Simulation summary

When the reaction Ni(CH2CHCH2)(Cp)* + H* → Ni(CH2CHCH2)* + CpH* on Ni/Si-terminated NiSi(111) is calculated with harmonic transition-state theory on RPBE//rev-vdW-DF2 (remark: the path may rise further; the barrier may be far too high, as the path may not begin at the reactant's lowest pose; only an estimate, as no saddle converged), the log10 k<sub>fwd</sub> (s⁻¹ per site, unit coverages) at 200 °C is -4.2, the log10 k<sub>fwd</sub> (s⁻¹ per site, unit coverages) at 300 °C is -1.2, the log10 k<sub>fwd</sub> (s⁻¹ per site, unit coverages) at 400 °C is 0.9 and the log10(k<sub>rev</sub>/s⁻¹) at 300 °C, per site at unit coverages is -13.5. We ran harmonic transition-state theory on RPBE//rev-vdW-DF2 on the reaction CH3CH* → CH3C* + H* on N-terminated ε-TaN(10-11) and found that its log₁₀ of the forward rate constant k<sub>f</sub> (s⁻¹) at 200 °C is 9.9, its log₁₀ of the forward rate constant k<sub>f</sub> (s⁻¹) at 300 °C is 10.5, its log₁₀ of the forward rate constant k<sub>f</sub> (s⁻¹) at 400 °C is 10.9 and its log10(k<sub>rev</sub>/s⁻¹) at 300 °C, per site at unit coverages is 3.1. When the reaction NH3* → NH2* + H* on Ru(0001) precovered with 11.8 O per nm² (1.02 nm² cell) is calculated with harmonic transition-state theory on r²SCAN+rVV10//rev-vdW-DF2 (remark: the same calculation in rev-vdW-DF2 missed its lab check on clean surfaces' barriers), the log₁₀ of the forward rate constant k<sub>f</sub> (s⁻¹) at 200 °C is -5.9, the log₁₀ of the forward rate constant k<sub>f</sub> (s⁻¹) at 300 °C is -2.5, the log₁₀ of the forward rate constant k<sub>f</sub> (s⁻¹) at 400 °C is -0.1 and the log10(k<sub>rev</sub>/s⁻¹) at 300 °C, per site at unit coverages is 7.9. When the reaction AlH2Br* → AlH2* + Br* on Mo(110) is calculated with harmonic transition-state theory on optB88-vdW//rev-vdW-DF2 (remark: the same calculation in rev-vdW-DF2 missed its lab check on barriers; only an estimate, as no saddle converged), the log₁₀ of the forward rate constant k<sub>f</sub> (s⁻¹) at 200 °C is 11.8, the log₁₀ of the forward rate constant k<sub>f</sub> (s⁻¹) at 300 °C is 12.1, the log₁₀ of the forward rate constant k<sub>f</sub> (s⁻¹) at 400 °C is 12.4, the log10(k<sub>rev</sub>/s⁻¹) at 300 °C, per site at unit coverages is 8.3 and the reactive sticking coefficient at 300 °C (log10) is 0.0. When the reaction cyclo[CCCHCHCH]* → CCHCHCHC* on Rh(211) is calculated with harmonic transition-state theory on r²SCAN+rVV10//rev-vdW-DF2 (remark: the same calculation in rev-vdW-DF2 missed its lab check on barriers; the slab's lower magnetic state isn't used), the log₁₀ of the forward rate constant k<sub>f</sub> (s⁻¹) at 200 °C is 9.1, the log₁₀ of the forward rate constant k<sub>f</sub> (s⁻¹) at 300 °C is 9.8, the log₁₀ of the forward rate constant k<sub>f</sub> (s⁻¹) at 400 °C is 10.4 and the common logarithm of the rate constant of the back reaction in s⁻¹ at 300 °C is 0.4. When the reaction Al(CH3)3Cl* + Ti(CH3)Cl2* → Ti(CH3)2Cl2* + Al(CH3)2Cl* on Al-terminated γ-TiAl(110) is calculated with harmonic transition-state theory on RPBE//rev-vdW-DF2 (remark: may include the slab's own magnetism; the saddle is only one stage's, and another may be higher; DFT didn't follow the whole path), the log10 k<sub>fwd</sub> (s⁻¹ per site, unit coverages) at 200 °C is 7.8, the log10 k<sub>fwd</sub> (s⁻¹ per site, unit coverages) at 300 °C is 8.6 and the log10 k<sub>fwd</sub> (s⁻¹ per site, unit coverages) at 400 °C is 9.2. When Mo(NH)I<sub>2</sub>* dissociation to Mo(NH)I* and I* on the Mo/N termination of β-Mo<sub>2</sub>N(001) is calculated with harmonic transition-state theory on r²SCAN+rVV10//rev-vdW-DF2 (remark: the same calculation in rev-vdW-DF2 missed its lab check on barriers; the program warned about an electronic state), the log₁₀ of the forward rate constant k<sub>f</sub> (s⁻¹) at 200 °C is 11.7, the log₁₀ of the forward rate constant k<sub>f</sub> (s⁻¹) at 300 °C is 11.9, the log₁₀ of the forward rate constant k<sub>f</sub> (s⁻¹) at 400 °C is 11.9 and the log10(k<sub>rev</sub>/s⁻¹) at 300 °C, per site at unit coverages is 7.5. When the elementary reaction SiH<sub>3</sub>SiH<sub>2</sub>SiH<sub>2</sub>* → SiH<sub>3</sub>SiH<sub>2</sub>* + SiH<sub>2</sub>* on the Sc–Si termination of ScSi(010) (indices for a cell with c < a < b) is calculated with harmonic transition-state theory on r²SCAN+rVV10//rev-vdW-DF2 (remark: the same calculation in rev-vdW-DF2 missed its lab check on barriers; the program warned about an electronic state), the log₁₀ of the forward rate constant k<sub>f</sub> (s⁻¹) at 200 °C is 5.5, the log₁₀ of the forward rate constant k<sub>f</sub> (s⁻¹) at 300 °C is 6.8, the log₁₀ of the forward rate constant k<sub>f</sub> (s⁻¹) at 400 °C is 7.7 and the log10(k<sub>rev</sub>/s⁻¹) at 300 °C, per site at unit coverages is 2.5. When Cu(CH<sub>3</sub>)* → Cu* + CH<sub>3</sub>* on the Cu(111) surface is calculated with harmonic transition-state theory on optB88-vdW//rev-vdW-DF2 (remark: the same calculation in rev-vdW-DF2 missed its lab check on barriers), the log₁₀ of the forward rate constant k<sub>f</sub> (s⁻¹) at 200 °C is 6.8, the log₁₀ of the forward rate constant k<sub>f</sub> (s⁻¹) at 300 °C is 7.7, the log₁₀ of the forward rate constant k<sub>f</sub> (s⁻¹) at 400 °C is 8.4 and the log10(k<sub>rev</sub>/s⁻¹) at 300 °C, per site at unit coverages is 10.9. We ran harmonic transition-state theory on optB88-vdW//rev-vdW-DF2 on the elementary step CH<sub>3</sub>C(CH)NH<sub>2</sub>* + * → CH<sub>3</sub>C(CH)NH* + H* on CoSi<sub>2</sub>(111) with Si termination (remark: the same calculation in rev-vdW-DF2 missed its lab check on barriers) and found that its log₁₀ of the forward rate constant k<sub>f</sub> (s⁻¹) at 200 °C is 4.7, its log₁₀ of the forward rate constant k<sub>f</sub> (s⁻¹) at 300 °C is 6.0, its log₁₀ of the forward rate constant k<sub>f</sub> (s⁻¹) at 400 °C is 6.9 and its log10(k<sub>rev</sub>/s⁻¹) at 300 °C, per site at unit coverages is 0.6. When the elementary step SiHF<sub>2</sub>* + * → SiF<sub>2</sub>* + H* on NiSi<sub>2</sub>(111) with Si termination is calculated with harmonic transition-state theory on rev-vdW-DF2 (remark: this method missed its lab check on barriers), the log₁₀ of the forward rate constant k<sub>f</sub> (s⁻¹) at 200 °C is 3.4, the log₁₀ of the forward rate constant k<sub>f</sub> (s⁻¹) at 300 °C is 4.9, the log₁₀ of the forward rate constant k<sub>f</sub> (s⁻¹) at 400 °C is 6.0 and the log10(k<sub>rev</sub>/s⁻¹) at 300 °C, per site at unit coverages is 7.0. When the reaction Ti(N(CH3)2)2(Cp)* → Ti(N(CH3)2)(Cp)* + N(CH3)2* on Si-terminated C54-TiSi2(111) is calculated with harmonic transition-state theory on r²SCAN+rVV10//rev-vdW-DF2 (remark: the same calculation in rev-vdW-DF2 missed its lab check on barriers), the log₁₀ of the forward rate constant k<sub>f</sub> (s⁻¹) at 200 °C is 10.1, the log₁₀ of the forward rate constant k<sub>f</sub> (s⁻¹) at 300 °C is 10.7, the log₁₀ of the forward rate constant k<sub>f</sub> (s⁻¹) at 400 °C is 11.2 and the log10(k<sub>rev</sub>/s⁻¹) at 300 °C, per site at unit coverages is 4.3. We ran harmonic transition-state theory on r²SCAN+rVV10//rev-vdW-DF2 on the reaction CH2NH2* → CH2NH* + H* on Al/Sc-terminated Al3Sc(111) (remark: the same calculation in rev-vdW-DF2 missed its lab check on barriers) and found that its log₁₀ of the forward rate constant k<sub>f</sub> (s⁻¹) at 200 °C is 3.0, its log₁₀ of the forward rate constant k<sub>f</sub> (s⁻¹) at 300 °C is 4.7, its log₁₀ of the forward rate constant k<sub>f</sub> (s⁻¹) at 400 °C is 5.9 and its log10(k<sub>rev</sub>/s⁻¹) at 300 °C, per site at unit coverages is -1.9. When the elementary step AlI<sub>3</sub>* + * → AlI<sub>2</sub>* + I* on Al<sub>3</sub>Ti(110) with Al termination is calculated with harmonic transition-state theory on rev-vdW-DF2 (remark: this method missed its lab check on barriers; it probably has a faster way to split), the log₁₀ of the forward rate constant k<sub>f</sub> (s⁻¹) at 200 °C is 12.2, the log₁₀ of the forward rate constant k<sub>f</sub> (s⁻¹) at 300 °C is 12.2, the log₁₀ of the forward rate constant k<sub>f</sub> (s⁻¹) at 400 °C is 12.2, the log10(k<sub>rev</sub>/s⁻¹) at 300 °C, per site at unit coverages is 11.9 and the reactive sticking coefficient at 300 °C (log10) is 0.0. When the elementary step MoF<sub>2</sub>(ads) + H(ads) → MoF(ads) + HF(ads) on the Si-terminated (110) surface of Mo<sub>3</sub>Si is calculated with harmonic transition-state theory on rev-vdW-DF2 (remark: this method missed its lab check on barriers; the saddle is only one stage's, and another may be higher; DFT didn't follow the whole path), the log10 k<sub>fwd</sub> (s⁻¹ per site, unit coverages) at 200 °C is 0.3, the log10 k<sub>fwd</sub> (s⁻¹ per site, unit coverages) at 300 °C is 2.6, the log10 k<sub>fwd</sub> (s⁻¹ per site, unit coverages) at 400 °C is 4.2 and the log10(k<sub>rev</sub>/s⁻¹) at 300 °C, per site at unit coverages is 6.3. When the loss of one H atom from adsorbed CH<sub>3</sub>OH to the Ir(211) surface, leaving CH<sub>3</sub>O* and H* is calculated with harmonic transition-state theory on rev-vdW-DF2 (remark: this method missed its lab check on barriers), the log₁₀ of the forward rate constant k<sub>f</sub> (s⁻¹) at 200 °C is 8.5, the log₁₀ of the forward rate constant k<sub>f</sub> (s⁻¹) at 300 °C is 9.2, the log₁₀ of the forward rate constant k<sub>f</sub> (s⁻¹) at 400 °C is 9.7, the log10(k<sub>rev</sub>/s⁻¹) at 300 °C, per site at unit coverages is 2.1 and the reactive sticking coefficient at 300 °C (log10) is -0.1.